{"compound": "dicesium tin hexaiodide", "space_group": "Fm-3m, no. 225", "system": "(331) facet, outermost layer CsI3, subsurface Sn, from the bulk band edges", "experimental value": "Cs2SnI6 (Fm-3m): ionisation energy 5.92 eV (approximate value, X-ray photoelectron spectroscopy)", "method": "HSE", "ionization potential [eV]": 6.06}
{"compound": "MgFeC2O6", "space_group": "P-1, no. 2", "system": "(1-11) facet, outermost layer 2 O, subsurface MgFeC2O2, from the bulk band edges", "method": "r2SCAN+U", "ionization potential [eV]": 5.93}
{"compound": "WMnSr2O6", "space_group": "P21/c, no. 14", "system": "(001) facet, outermost layer a half-occupied layer of Sr, subsurface O, from the bulk band edges", "method": "r2SCAN+U", "ionization potential [eV]": 3.03}
{"compound": "Ag2SnGeS4", "space_group": "Pmn21", "system": "(120) surface, ending in Sn over AgS2 and S, from the bulk band edges", "method": "HSE", "ionization potential [eV]": 5.74}
{"compound": "RhCeAs", "space_group": "Pnma, no. 62", "system": "(101) facet, outermost layer As, subsurface Rh, from the bulk band edges", "method": "r²SCAN", "ionization potential [eV]": 3.92}
{"compound": "WCu2O5", "space_group": "C2/m, no. 12", "system": "(40-1) facet, outermost layer O (out of 5 O), subsurface CuW0.5 (out of Cu4W2), 1.5 O (out of 5 O), 3.5 O (out of 5 O), Cu3W1.5 (out of Cu4W2), 4 O (out of 5 O) and 5 O, from the bulk band edges", "method": "r²SCAN", "ionization potential [eV]": 6.45}
{"compound": "Ca3ZnO4", "space_group": "P4/mmm", "system": "(111) surface, ending in half a plane of CaO over CaO and ZnO, from the bulk band edges", "method": "HSE", "ionization potential [eV]": 4.87}
{"compound": "monoclinic CuF2", "space_group": "P21/c", "system": "(110) surface, ending in half a plane of F over half a plane of Cu, half a plane of F and Cu, from the bulk band edges", "method": "HSE", "ionization potential [eV]": 8.98}